Relaxed structures from a DFT study of Cr at the coincidence interface of Mo(110) with Si-terminated 3C-SiC(111)

They can include metastable forms and reference structures, such as a clean host or a free molecule. Learned potentials proposed many of the starting structures, and made any amorphous part.

A periodic cell (C40CrMo69Si40, net moment 2.3 μB), relaxed in r2SCAN with the first 32 atoms held:
150
Lattice="-2.7286 7.7175 0 -10.9142 0 0 0.1092 -0.5503 23.1472" pbc="T T T"
Si -10.949 0.038 20.033
Si -5.492 0.038 20.033
Si -10.917 6.227 20.016
Si -5.46 6.227 20.016
Si -8.182 1.572 20.094
Si -2.725 1.572 20.094
Si -10.912 3.148 20.081
Si -5.455 3.148 20.081
Si -8.202 4.701 20.083
Si -2.745 4.701 20.083
C -7.278 0.025 20.551
C -1.821 0.025 20.551
C -10.006 4.699 20.576
C -4.549 4.699 20.576
C -12.711 6.24 20.667
C -7.254 6.24 20.667
C -10.028 1.592 20.796
C -4.571 1.592 20.796
C -7.26 3.145 20.77
C -1.803 3.145 20.77
Mo -10.318 -0.107 22.623
Mo -4.861 -0.107 22.623
Mo -8.581 2.448 22.64
Mo -3.124 2.448 22.64
Mo -12.339 5.031 22.587
Mo -6.882 5.031 22.587
Mo -7.63 -0.115 22.688
Mo -2.173 -0.115 22.688
Mo -11.343 2.441 22.689
Mo -5.886 2.441 22.689
Mo -9.587 5.02 22.696
Mo -4.13 5.02 22.696
Mo -9.608 1.713 1.725
Mo -6.871 1.728 1.687
Mo -4.152 1.713 1.725
Mo -1.416 1.728 1.687
Mo -10.552 4.279 1.675
Mo -7.818 4.298 1.717
Mo -5.095 4.28 1.677
Mo -2.361 4.298 1.714
Mo -11.46 6.849 1.719
Mo -6.003 6.849 1.719
Mo -8.7 6.867 1.728
Mo -3.242 6.868 1.729
Mo -10.545 0.431 3.931
Mo -5.085 0.433 3.937
Mo -11.447 3.004 3.934
Mo -8.716 3.005 3.921
Mo -5.992 3.005 3.937
Mo -3.258 3.007 3.922
Mo -12.343 5.571 3.936
Mo -6.889 5.573 3.937
Mo -4.169 5.586 3.949
Mo -7.81 0.429 3.951
Mo -2.355 0.429 3.957
Mo -9.623 5.585 3.952
Mo -1.447 1.728 6.148
Mo -11.458 6.873 6.145
Mo -9.642 1.731 6.155
Mo -6.904 1.729 6.155
Mo -4.192 1.727 6.162
Mo -10.51 4.284 6.153
Mo -7.799 4.292 6.177
Mo -5.061 4.287 6.153
Mo -2.353 4.283 6.16
Mo -8.721 6.869 6.161
Mo -6 6.867 6.158
Mo -3.257 6.862 6.158
Mo -10.611 0.411 8.423
Mo -5.161 0.41 8.432
Mo -7.911 0.48 8.384
Mo -2.447 0.497 8.38
Mo -11.404 2.988 8.415
Mo -8.731 3.006 8.428
Mo -5.949 3.003 8.42
Mo -3.272 3.019 8.415
Mo -12.285 5.497 8.385
Mo -6.839 5.506 8.386
Mo -9.574 5.634 8.405
Mo -4.121 5.633 8.414
Mo -7.102 -0.074 10.638
Mo -1.666 -0.098 10.637
Mo -9.936 1.61 10.626
Mo -4.502 1.616 10.624
Mo -7.349 3.199 10.643
Mo -1.874 3.17 10.624
Mo -10.191 4.6 10.608
Mo -4.712 4.599 10.61
Mo -12.922 6.276 10.629
Cr -7.373 6.241 10.696
Si -5.49 0.044 12.547
Si -8.214 1.572 12.516
Si -2.765 1.571 12.515
Si -10.975 3.116 12.522
Si -5.521 3.121 12.527
Si -8.257 4.673 12.515
Si -2.8 4.674 12.515
Si -10.966 6.214 12.51
Si -5.51 6.204 12.522
Si -10.948 0.046 12.562
C -10.036 1.585 13.138
C -4.581 1.585 13.139
C -7.322 3.123 13.144
C -1.863 3.123 13.138
C -10.057 4.663 13.141
C -4.596 4.66 13.147
C -7.316 6.211 13.148
C -7.31 0.037 13.15
C -1.856 0.035 13.153
C -12.771 6.211 13.156
Si -7.308 0.039 15.039
Si -1.852 0.039 15.042
Si -10.034 1.587 15.037
Si -4.579 1.588 15.037
Si -7.313 3.126 15.035
Si -1.856 3.126 15.033
Si -10.041 4.67 15.034
Si -4.582 4.669 15.037
Si -12.76 6.21 15.043
Si -7.306 6.212 15.039
C -9.118 0.047 15.636
C -3.662 0.047 15.636
C -6.395 1.584 15.643
C -0.937 1.584 15.643
C -9.124 3.131 15.646
C -3.666 3.13 15.646
C -11.849 4.662 15.638
C -6.392 4.664 15.637
C -9.116 6.212 15.64
C -3.658 6.212 15.641
Si -9.109 0.047 17.538
Si -3.653 0.047 17.538
Si -11.841 4.669 17.541
Si -6.385 4.67 17.54
Si -9.113 6.212 17.546
Si -3.656 6.212 17.547
Si -6.391 1.59 17.553
Si -0.934 1.59 17.553
Si -9.118 3.136 17.558
Si -3.66 3.135 17.558
C -10.912 0.049 18.142
C -5.455 0.049 18.142
C -10.932 6.215 18.113
C -5.475 6.215 18.113
C -8.21 1.601 18.172
C -2.753 1.601 18.172
C -10.933 3.12 18.169
C -5.476 3.12 18.169
C -8.183 4.671 18.162
C -2.725 4.67 18.162

A periodic cell (C40CrMo69Si40), relaxed in r2SCAN with the first 32 atoms held:
150
Lattice="-2.7286 7.7175 0 -10.9142 0 0 0.1092 -0.5503 23.1472" pbc="T T T"
Si -10.949 0.038 20.033
Si -5.492 0.038 20.033
Si -10.917 6.227 20.016
Si -5.46 6.227 20.016
Si -8.182 1.572 20.094
Si -2.725 1.572 20.094
Si -10.912 3.148 20.081
Si -5.455 3.148 20.081
Si -8.202 4.701 20.083
Si -2.745 4.701 20.083
C -7.278 0.025 20.551
C -1.821 0.025 20.551
C -10.006 4.699 20.576
C -4.549 4.699 20.576
C -12.711 6.24 20.667
C -7.254 6.24 20.667
C -10.028 1.592 20.796
C -4.571 1.592 20.796
C -7.26 3.145 20.77
C -1.803 3.145 20.77
Mo -10.318 -0.107 22.623
Mo -4.861 -0.107 22.623
Mo -8.581 2.448 22.64
Mo -3.124 2.448 22.64
Mo -12.339 5.031 22.587
Mo -6.882 5.031 22.587
Mo -7.63 -0.115 22.688
Mo -2.173 -0.115 22.688
Mo -11.343 2.441 22.689
Mo -5.886 2.441 22.689
Mo -9.587 5.02 22.696
Mo -4.13 5.02 22.696
Mo -9.597 1.705 1.725
Mo -6.86 1.72 1.69
Mo -4.141 1.704 1.726
Mo -1.404 1.721 1.687
Mo -10.539 4.27 1.678
Mo -7.807 4.29 1.719
Mo -5.084 4.27 1.678
Mo -2.349 4.289 1.716
Mo -11.447 6.84 1.72
Mo -5.992 6.84 1.72
Mo -8.688 6.857 1.73
Mo -3.231 6.857 1.727
Mo -10.519 0.416 3.933
Mo -5.062 0.416 3.942
Mo -11.426 2.987 3.938
Mo -8.689 2.989 3.927
Mo -5.966 2.986 3.943
Mo -3.232 2.986 3.927
Mo -12.32 5.554 3.935
Mo -6.864 5.555 3.944
Mo -7.785 0.411 3.957
Mo -2.328 0.409 3.953
Mo -9.601 5.57 3.953
Mo -4.144 5.564 3.951
Mo -3.219 6.833 6.145
Mo -9.615 1.707 6.155
Mo -6.865 1.704 6.163
Mo -4.146 1.694 6.169
Mo -1.416 1.69 6.153
Mo -2.317 4.248 6.175
Mo -10.487 4.263 6.158
Mo -7.774 4.262 6.173
Mo -5.019 4.254 6.166
Mo -11.422 6.845 6.151
Mo -8.673 6.841 6.167
Mo -5.954 6.849 6.155
Cr -2.358 0.411 8.235
Mo -10.579 0.379 8.398
Mo -5.051 0.376 8.443
Mo -7.863 0.458 8.357
Mo -11.394 2.929 8.423
Mo -3.206 2.908 8.443
Mo -8.702 2.991 8.422
Mo -5.9 2.97 8.428
Mo -12.245 5.457 8.41
Mo -6.758 5.504 8.413
Mo -9.523 5.611 8.416
Mo -4.063 5.603 8.394
Mo -1.804 0.026 10.391
Mo -7.138 -0.073 10.613
Mo -9.985 1.643 10.613
Mo -4.529 1.66 10.628
Mo -7.353 3.213 10.628
Mo -10.204 4.638 10.61
Mo -4.762 4.658 10.593
Mo -12.986 6.305 10.624
Mo -1.907 3.277 10.651
Mo -7.514 6.255 10.665
Si -0.122 0.085 12.507
Si -8.261 1.603 12.512
Si -2.794 1.6 12.506
Si -11.014 3.153 12.527
Si -5.555 3.159 12.526
Si -8.296 4.702 12.53
Si -2.845 4.717 12.523
Si -11.02 6.25 12.505
Si -5.54 6.279 12.487
Si -5.534 0.083 12.561
C -10.088 1.611 13.122
C -4.618 1.624 13.138
C -7.361 3.153 13.141
C -1.906 3.16 13.136
C -10.101 4.699 13.14
C -4.645 4.712 13.133
C -12.828 6.26 13.139
C -7.356 0.069 13.153
C -1.9 0.079 13.171
C -7.349 6.248 13.15
Si -7.337 0.061 15.042
Si -10.067 1.607 15.026
Si -4.604 1.612 15.036
Si -7.34 3.148 15.035
Si -1.884 3.151 15.029
Si -10.069 4.695 15.033
Si -4.611 4.699 15.03
Si -12.793 6.241 15.03
Si -7.328 6.235 15.037
Si -1.88 0.065 15.051
C -9.146 0.07 15.633
C -3.689 0.07 15.641
C -6.419 1.605 15.643
C -0.962 1.611 15.645
C -9.151 3.15 15.64
C -3.692 3.155 15.642
C -11.877 4.689 15.63
C -6.417 4.685 15.635
C -9.139 6.233 15.638
C -3.683 6.235 15.642
Si -9.125 0.06 17.535
Si -3.668 0.06 17.539
Si -11.857 4.684 17.536
Si -6.399 4.682 17.539
Si -9.128 6.224 17.545
Si -3.67 6.224 17.546
Si -6.406 1.602 17.553
Si -0.948 1.605 17.553
Si -9.134 3.148 17.554
Si -3.675 3.15 17.556
C -10.925 0.061 18.141
C -5.468 0.059 18.143
C -10.945 6.227 18.111
C -5.488 6.227 18.113
C -8.223 1.612 18.172
C -2.766 1.613 18.172
C -10.946 3.134 18.168
C -5.489 3.132 18.169
C -8.195 4.681 18.16
C -2.738 4.682 18.161

A periodic cell (C40CrMo69Si40, net moment 2.3 μB), relaxed in r2SCAN with the first 32 atoms held:
150
Lattice="-2.7286 7.7175 0 -10.9142 0 0 0.1092 -0.5503 23.1472" pbc="T T T"
Si -10.949 0.038 20.033
Si -5.492 0.038 20.033
Si -10.917 6.227 20.016
Si -5.46 6.227 20.016
Si -8.182 1.572 20.094
Si -2.725 1.572 20.094
Si -10.912 3.148 20.081
Si -5.455 3.148 20.081
Si -8.202 4.701 20.083
Si -2.745 4.701 20.083
C -7.278 0.025 20.551
C -1.821 0.025 20.551
C -10.006 4.699 20.576
C -4.549 4.699 20.576
C -12.711 6.24 20.667
C -7.254 6.24 20.667
C -10.028 1.592 20.796
C -4.571 1.592 20.796
C -7.26 3.145 20.77
C -1.803 3.145 20.77
Mo -10.318 -0.107 22.623
Mo -4.861 -0.107 22.623
Mo -8.581 2.448 22.64
Mo -3.124 2.448 22.64
Mo -12.339 5.031 22.587
Mo -6.882 5.031 22.587
Mo -7.63 -0.115 22.688
Mo -2.173 -0.115 22.688
Mo -11.343 2.441 22.689
Mo -5.886 2.441 22.689
Mo -9.587 5.02 22.696
Mo -4.13 5.02 22.696
Mo -9.613 1.704 1.724
Mo -6.875 1.72 1.685
Mo -4.154 1.704 1.724
Mo -1.418 1.721 1.685
Mo -10.555 4.272 1.676
Mo -7.82 4.289 1.715
Mo -5.096 4.271 1.675
Mo -2.363 4.289 1.715
Mo -11.464 6.839 1.714
Mo -6.006 6.841 1.717
Mo -8.702 6.859 1.727
Mo -3.246 6.859 1.727
Mo -10.547 0.419 3.928
Mo -5.093 0.418 3.931
Mo -11.45 2.989 3.933
Mo -8.717 2.99 3.92
Mo -5.994 2.989 3.937
Mo -3.261 2.991 3.921
Mo -12.354 5.56 3.94
Mo -9.63 5.572 3.946
Mo -6.892 5.557 3.933
Mo -4.173 5.569 3.948
Mo -7.815 0.412 3.95
Mo -2.354 0.41 3.956
Mo -6.914 1.702 6.149
Mo -11.467 6.847 6.146
Mo -6.014 6.85 6.145
Mo -9.654 1.702 6.154
Mo -4.192 1.704 6.156
Mo -1.458 1.703 6.152
Mo -10.524 4.258 6.153
Mo -7.818 4.259 6.161
Mo -5.066 4.26 6.154
Mo -2.357 4.256 6.158
Mo -8.72 6.838 6.154
Mo -3.272 6.829 6.173
Mo -10.615 0.4 8.42
Mo -7.928 0.433 8.38
Mo -5.166 0.386 8.424
Mo -2.457 0.441 8.385
Mo -5.969 2.942 8.41
Mo -11.41 2.965 8.41
Mo -8.736 2.977 8.425
Mo -3.284 2.979 8.421
Mo -12.311 5.461 8.393
Mo -6.852 5.457 8.378
Mo -9.582 5.603 8.407
Mo -4.122 5.614 8.391
Mo -7.095 -0.065 10.633
Mo -1.646 -0.078 10.645
Mo -9.948 1.65 10.624
Mo -4.51 1.649 10.62
Mo -7.336 3.219 10.63
Mo -1.902 3.222 10.628
Mo -10.203 4.619 10.608
Cr -4.705 4.621 10.6
Mo -12.877 6.315 10.636
Mo -7.417 6.292 10.628
Si -8.211 1.602 12.511
Si -2.761 1.602 12.512
Si -10.977 3.143 12.529
Si -5.509 3.15 12.523
Si -8.25 4.701 12.512
Si -2.803 4.705 12.519
Si -10.965 6.238 12.52
Si -5.499 6.227 12.513
Si -10.941 0.071 12.566
Si -5.48 0.068 12.555
C -7.305 0.063 13.149
C -10.031 1.612 13.14
C -4.576 1.611 13.137
C -7.314 3.151 13.139
C -1.862 3.152 13.142
C -10.052 4.687 13.141
C -1.853 0.064 13.151
C -4.594 4.688 13.156
C -12.767 6.238 13.163
C -7.308 6.234 13.156
Si -7.304 0.057 15.04
Si -1.849 0.055 15.04
Si -10.031 1.605 15.038
Si -4.575 1.604 15.037
Si -7.309 3.144 15.033
Si -1.854 3.142 15.035
Si -10.037 4.687 15.035
Si -4.581 4.686 15.045
Si -12.758 6.227 15.046
Si -7.3 6.226 15.043
C -9.114 0.063 15.637
C -3.658 0.062 15.636
C -6.391 1.6 15.643
C -0.934 1.6 15.643
C -9.12 3.146 15.646
C -11.846 4.677 15.639
C -6.39 4.678 15.643
C -9.113 6.227 15.64
C -3.655 6.228 15.645
C -3.663 3.144 15.65
Si -9.107 0.056 17.539
Si -3.65 0.055 17.538
Si -11.84 4.678 17.541
Si -6.384 4.678 17.542
Si -9.112 6.221 17.546
Si -3.654 6.221 17.549
Si -6.389 1.599 17.553
Si -0.932 1.598 17.553
Si -9.116 3.145 17.558
Si -3.658 3.144 17.56
C -10.91 0.057 18.143
C -5.454 0.056 18.142
C -10.931 6.223 18.113
C -5.474 6.223 18.114
C -8.208 1.609 18.173
C -2.751 1.608 18.174
C -10.932 3.128 18.17
C -5.475 3.128 18.17
C -8.182 4.679 18.163
C -2.724 4.678 18.163

A slab (C40CrMo69Si40, net moment 4.6 μB), relaxed in r2SCAN with the first 32 atoms held:
150
Lattice="-2.7286 7.7175 0 -10.9142 0 0 0 0 34.14" pbc="T T F"
Si -5.492 0.038 13.994
Si -0.035 0.038 13.994
Si -10.912 3.148 14.042
Si -5.455 3.148 14.042
Si -8.202 4.701 14.045
Si -2.745 4.701 14.045
Si -10.917 6.227 13.978
Si -5.46 6.227 13.978
Si -8.182 1.572 14.055
Si -2.725 1.572 14.055
C -7.278 0.025 14.513
C -1.821 0.025 14.513
C -10.006 4.699 14.537
C -4.549 4.699 14.537
C -12.711 6.24 14.628
C -7.254 6.24 14.628
C -7.26 3.145 14.731
C -1.803 3.145 14.731
C -10.028 1.592 14.758
C -4.571 1.592 14.758
Mo -12.339 5.031 16.548
Mo -6.882 5.031 16.548
Mo -11.343 2.441 16.65
Mo -8.581 2.448 16.601
Mo -5.886 2.441 16.65
Mo -3.124 2.448 16.601
Mo -13.046 7.61 16.584
Mo -10.358 7.602 16.65
Mo -7.589 7.61 16.584
Mo -4.901 7.602 16.65
Mo -9.587 5.02 16.657
Mo -4.13 5.02 16.657
Si -5.511 0.048 6.502
Si -0.054 0.048 6.502
Si -8.242 1.587 6.505
Si -2.785 1.587 6.505
Si -10.97 3.136 6.501
Si -5.513 3.136 6.501
Si -8.239 4.677 6.5
Si -2.782 4.677 6.5
Si -10.966 6.224 6.502
Si -5.509 6.224 6.502
C -7.318 0.047 7.098
C -1.861 0.047 7.098
C -10.052 1.594 7.099
C -4.594 1.594 7.099
C -7.324 3.131 7.096
C -1.867 3.131 7.096
C -10.049 4.68 7.095
C -4.592 4.68 7.095
C -12.776 6.221 7.094
C -7.319 6.221 7.094
Si -7.311 0.047 8.998
Si -1.854 0.047 8.998
Si -10.044 1.594 9.001
Si -4.587 1.594 9.001
Si -7.317 3.132 8.998
Si -1.86 3.132 8.998
Si -10.041 4.679 8.997
Si -4.584 4.679 8.997
Si -12.766 6.221 8.996
Si -7.309 6.221 8.996
C -9.122 0.054 9.605
C -3.665 0.054 9.605
C -6.401 1.59 9.619
C -0.944 1.59 9.619
C -9.128 3.137 9.62
C -3.671 3.137 9.62
C -11.853 4.671 9.606
C -6.395 4.671 9.606
C -9.118 6.221 9.611
C -3.66 6.221 9.611
Si -3.655 0.05 11.498
Si -9.112 0.05 11.498
Si -6.395 1.593 11.516
Si -0.938 1.593 11.516
Si -9.121 3.14 11.52
Si -3.664 3.14 11.52
Si -11.844 4.675 11.5
Si -6.387 4.675 11.5
Si -9.115 6.217 11.507
Si -3.658 6.217 11.507
C -10.914 0.053 12.111
C -5.456 0.053 12.111
C -8.213 1.605 12.143
C -2.756 1.604 12.143
C -10.937 3.124 12.139
C -5.48 3.124 12.139
C -8.185 4.675 12.132
C -2.728 4.674 12.132
C -10.934 6.219 12.082
C -5.477 6.219 12.082
Mo -9.497 1.16 18.834
Mo -6.762 1.178 18.795
Mo -4.041 1.161 18.834
Mo -1.302 1.177 18.794
Mo -10.44 3.724 18.785
Mo -7.706 3.747 18.822
Mo -4.987 3.726 18.781
Mo -2.248 3.745 18.821
Mo -11.347 6.298 18.822
Mo -8.592 6.313 18.839
Mo -5.893 6.301 18.823
Mo -3.132 6.312 18.838
Mo -11.335 2.452 21.037
Mo -8.603 2.451 21.036
Mo -5.872 2.454 21.042
Mo -3.149 2.454 21.019
Mo -12.229 5.016 21.043
Mo -6.776 5.019 21.032
Mo -4.05 5.035 21.046
Mo -13.144 7.599 21.03
Mo -7.702 7.601 21.039
Mo -9.515 5.036 21.055
Mo -10.421 7.59 21.065
Mo -4.966 7.592 21.057
Mo -1.323 1.169 23.25
Mo -6.789 1.146 23.277
Mo -9.519 1.168 23.271
Mo -4.061 1.154 23.272
Mo -7.699 3.737 23.271
Mo -4.967 3.729 23.265
Mo -2.227 3.747 23.272
Mo -10.415 3.75 23.285
Mo -11.333 6.324 23.288
Mo -8.595 6.302 23.277
Mo -5.884 6.314 23.254
Mo -3.138 6.301 23.259
Mo -8.57 2.443 25.503
Mo -3.132 2.447 25.513
Mo -11.32 2.464 25.492
Mo -5.869 2.473 25.463
Mo -12.251 5.035 25.549
Mo -9.519 5.032 25.512
Mo -6.811 5.041 25.498
Mo -4.06 5.033 25.478
Mo -13.138 7.599 25.515
Mo -10.419 7.563 25.483
Mo -7.708 7.612 25.547
Mo -4.957 7.587 25.476
Mo -1.305 1.133 27.635
Mo -9.633 1.238 27.611
Cr -6.773 1.249 27.623
Mo -3.961 1.17 27.575
Mo -10.38 3.609 27.574
Mo -5.034 3.744 27.588
Mo -2.292 3.717 27.572
Mo -7.678 3.753 27.568
Mo -5.766 6.28 27.628
Mo -3.259 6.326 27.626

A slab (C40CrMo69Si40, net moment 5 μB), relaxed in r2SCAN with the first 32 atoms held:
150
Lattice="-2.7286 7.7175 0 -10.9142 0 0 0 0 34.14" pbc="T T F"
Si -5.492 0.038 13.994
Si -0.035 0.038 13.994
Si -10.912 3.148 14.042
Si -5.455 3.148 14.042
Si -8.202 4.701 14.045
Si -2.745 4.701 14.045
Si -10.917 6.227 13.978
Si -5.46 6.227 13.978
Si -8.182 1.572 14.055
Si -2.725 1.572 14.055
C -7.278 0.025 14.513
C -1.821 0.025 14.513
C -10.006 4.699 14.537
C -4.549 4.699 14.537
C -12.711 6.24 14.628
C -7.254 6.24 14.628
C -7.26 3.145 14.731
C -1.803 3.145 14.731
C -10.028 1.592 14.758
C -4.571 1.592 14.758
Mo -12.339 5.031 16.548
Mo -6.882 5.031 16.548
Mo -11.343 2.441 16.65
Mo -8.581 2.448 16.601
Mo -5.886 2.441 16.65
Mo -3.124 2.448 16.601
Mo -13.046 7.61 16.584
Mo -10.358 7.602 16.65
Mo -7.589 7.61 16.584
Mo -4.901 7.602 16.65
Mo -9.587 5.02 16.657
Mo -4.13 5.02 16.657
Si -5.511 0.049 6.502
Si -0.054 0.049 6.502
Si -8.242 1.587 6.505
Si -2.785 1.587 6.505
Si -10.97 3.136 6.501
Si -5.513 3.136 6.501
Si -8.239 4.677 6.5
Si -2.782 4.677 6.5
Si -10.966 6.224 6.502
Si -5.509 6.224 6.502
C -7.318 0.047 7.099
C -1.861 0.047 7.099
C -10.052 1.594 7.099
C -4.594 1.594 7.099
C -7.324 3.131 7.096
C -1.867 3.131 7.096
C -10.049 4.68 7.095
C -4.592 4.68 7.095
C -12.776 6.221 7.094
C -7.319 6.221 7.094
Si -7.311 0.047 8.999
Si -1.854 0.047 8.999
Si -10.044 1.594 9.001
Si -4.587 1.594 9.001
Si -7.317 3.132 8.998
Si -1.86 3.132 8.998
Si -10.041 4.679 8.997
Si -4.584 4.679 8.997
Si -12.766 6.221 8.996
Si -7.309 6.221 8.996
C -9.122 0.054 9.605
C -3.665 0.054 9.605
C -6.401 1.59 9.619
C -0.944 1.591 9.62
C -9.128 3.138 9.62
C -3.671 3.137 9.62
C -11.853 4.671 9.606
C -6.395 4.671 9.606
C -9.118 6.221 9.611
C -3.66 6.221 9.612
Si -9.112 0.05 11.498
Si -3.655 0.05 11.498
Si -6.395 1.593 11.516
Si -0.938 1.593 11.516
Si -9.121 3.14 11.52
Si -3.664 3.14 11.52
Si -11.844 4.675 11.501
Si -6.387 4.675 11.5
Si -9.115 6.217 11.507
Si -3.658 6.217 11.507
C -10.914 0.053 12.111
C -5.456 0.053 12.111
C -8.213 1.605 12.144
C -2.756 1.604 12.143
C -10.937 3.124 12.139
C -5.48 3.124 12.139
C -8.185 4.675 12.132
C -2.728 4.674 12.132
C -10.934 6.219 12.082
C -5.477 6.219 12.082
Mo -9.496 1.161 18.835
Mo -6.76 1.179 18.797
Mo -4.041 1.159 18.834
Mo -1.302 1.178 18.792
Mo -10.439 3.726 18.785
Mo -7.705 3.746 18.82
Mo -4.986 3.727 18.784
Mo -2.249 3.745 18.82
Mo -11.347 6.298 18.824
Mo -8.592 6.313 18.835
Mo -5.892 6.299 18.828
Mo -3.132 6.315 18.837
Mo -8.603 2.45 21.034
Mo -11.336 2.453 21.04
Mo -5.872 2.451 21.038
Mo -3.146 2.45 21.018
Mo -12.227 5.02 21.038
Mo -6.784 5.025 21.03
Mo -13.149 7.594 21.025
Mo -7.701 7.602 21.048
Mo -9.51 5.034 21.05
Mo -4.048 5.025 21.054
Mo -10.418 7.586 21.061
Mo -4.967 7.592 21.059
Mo -1.326 1.162 23.249
Mo -4.968 3.733 23.248
Mo -9.512 1.164 23.269
Mo -6.787 1.151 23.277
Mo -4.065 1.154 23.278
Mo -7.689 3.736 23.278
Mo -2.229 3.74 23.281
Mo -10.417 3.751 23.273
Mo -11.33 6.315 23.283
Mo -8.603 6.302 23.29
Mo -5.877 6.311 23.254
Mo -3.144 6.306 23.258
Mo -5.868 2.429 25.515
Mo -11.312 2.454 25.489
Mo -8.605 2.457 25.466
Mo -3.13 2.477 25.472
Mo -12.233 5.038 25.531
Mo -9.528 5.029 25.526
Mo -6.792 5.022 25.498
Mo -4.062 5.028 25.468
Mo -13.137 7.589 25.495
Mo -10.417 7.596 25.532
Mo -7.701 7.557 25.512
Mo -4.976 7.605 25.5
Mo -2.318 3.686 27.549
Mo -1.26 1.111 27.637
Mo -9.6 1.232 27.607
Cr -4.004 1.18 27.613
Mo -6.855 1.313 27.573
Mo -10.395 3.605 27.568
Mo -7.625 3.672 27.599
Mo -4.994 3.794 27.634
Mo -5.704 6.239 27.648
Mo -3.254 6.326 27.635

A slab (C40CrMo69Si40, net moment 4.3 μB), relaxed in r2SCAN with the first 32 atoms held:
150
Lattice="-2.7286 7.7175 0 -10.9142 0 0 0 0 34.14" pbc="T T F"
Si -5.492 0.038 13.994
Si -0.035 0.038 13.994
Si -10.912 3.148 14.042
Si -5.455 3.148 14.042
Si -8.202 4.701 14.045
Si -2.745 4.701 14.045
Si -10.917 6.227 13.978
Si -5.46 6.227 13.978
Si -8.182 1.572 14.055
Si -2.725 1.572 14.055
C -7.278 0.025 14.513
C -1.821 0.025 14.513
C -10.006 4.699 14.537
C -4.549 4.699 14.537
C -12.711 6.24 14.628
C -7.254 6.24 14.628
C -7.26 3.145 14.731
C -1.803 3.145 14.731
C -10.028 1.592 14.758
C -4.571 1.592 14.758
Mo -12.339 5.031 16.548
Mo -6.882 5.031 16.548
Mo -11.343 2.441 16.65
Mo -8.581 2.448 16.601
Mo -5.886 2.441 16.65
Mo -3.124 2.448 16.601
Mo -13.046 7.61 16.584
Mo -10.358 7.602 16.65
Mo -7.589 7.61 16.584
Mo -4.901 7.602 16.65
Mo -9.587 5.02 16.657
Mo -4.13 5.02 16.657
Si -5.511 0.048 6.502
Si -0.054 0.048 6.502
Si -8.242 1.587 6.505
Si -2.785 1.587 6.505
Si -10.97 3.136 6.501
Si -5.512 3.136 6.501
Si -8.239 4.677 6.5
Si -2.782 4.677 6.5
Si -10.966 6.224 6.502
Si -5.509 6.224 6.502
C -7.318 0.047 7.099
C -1.861 0.047 7.099
C -10.051 1.594 7.099
C -4.594 1.594 7.099
C -7.324 3.131 7.096
C -1.867 3.131 7.096
C -10.049 4.68 7.095
C -4.592 4.68 7.095
C -12.776 6.221 7.094
C -7.319 6.221 7.094
Si -7.311 0.047 8.998
Si -1.854 0.047 8.999
Si -10.044 1.594 9.001
Si -4.587 1.594 9.001
Si -7.317 3.132 8.998
Si -1.86 3.132 8.998
Si -10.041 4.679 8.997
Si -4.584 4.679 8.997
Si -12.766 6.221 8.996
Si -7.309 6.221 8.996
C -9.122 0.054 9.605
C -3.665 0.054 9.605
C -6.401 1.59 9.619
C -0.944 1.59 9.619
C -9.128 3.137 9.62
C -3.671 3.137 9.62
C -11.852 4.671 9.606
C -6.395 4.671 9.606
C -9.117 6.221 9.611
C -3.66 6.221 9.612
Si -3.655 0.05 11.498
Si -9.112 0.05 11.498
Si -6.395 1.593 11.516
Si -0.937 1.593 11.516
Si -9.121 3.14 11.52
Si -3.664 3.14 11.52
Si -11.844 4.674 11.501
Si -6.387 4.675 11.5
Si -9.115 6.217 11.507
Si -3.658 6.217 11.507
C -10.913 0.053 12.111
C -5.456 0.053 12.111
C -8.213 1.605 12.144
C -2.756 1.604 12.143
C -10.937 3.124 12.139
C -5.48 3.124 12.139
C -8.185 4.675 12.132
C -2.728 4.674 12.132
C -10.934 6.219 12.082
C -5.477 6.219 12.082
Mo -9.497 1.161 18.834
Mo -6.762 1.178 18.797
Mo -4.041 1.159 18.835
Mo -1.302 1.177 18.792
Mo -10.441 3.725 18.785
Mo -7.705 3.746 18.823
Mo -4.986 3.725 18.783
Mo -2.249 3.745 18.823
Mo -11.348 6.299 18.822
Mo -8.592 6.312 18.837
Mo -5.893 6.299 18.824
Mo -3.132 6.312 18.841
Mo -11.335 2.449 21.041
Mo -5.871 2.449 21.038
Mo -8.607 2.451 21.036
Mo -3.147 2.451 21.015
Mo -12.227 5.013 21.047
Mo -6.783 5.02 21.027
Mo -13.15 7.593 21.024
Mo -7.7 7.599 21.044
Mo -9.514 5.037 21.051
Mo -4.058 5.029 21.052
Mo -10.422 7.585 21.058
Mo -4.968 7.592 21.064
Mo -6.787 1.149 23.27
Mo -9.511 1.164 23.272
Mo -4.067 1.16 23.277
Mo -1.328 1.167 23.253
Mo -10.418 3.749 23.283
Mo -7.691 3.741 23.271
Mo -4.961 3.733 23.259
Mo -2.23 3.743 23.271
Mo -11.335 6.318 23.287
Mo -8.603 6.297 23.285
Mo -5.883 6.316 23.263
Mo -3.134 6.305 23.255
Mo -8.598 2.444 25.474
Mo -3.132 2.439 25.532
Mo -11.313 2.463 25.481
Mo -5.89 2.454 25.488
Mo -12.249 5.034 25.541
Mo -9.524 5.025 25.526
Mo -6.802 5.029 25.509
Mo -4.056 5.023 25.472
Mo -13.152 7.596 25.512
Mo -10.41 7.587 25.512
Mo -7.704 7.593 25.549
Mo -4.966 7.577 25.462
Mo -10.416 3.575 27.537
Mo -9.518 1.214 27.575
Mo -4.063 1.2 27.576
Mo -6.812 1.297 27.576
Mo -7.584 3.682 27.619
Mo -5.011 3.779 27.631
Mo -2.305 3.77 27.575
Mo -5.749 6.324 27.589
Mo -3.204 6.275 27.593
Cr -1.322 1.143 27.655
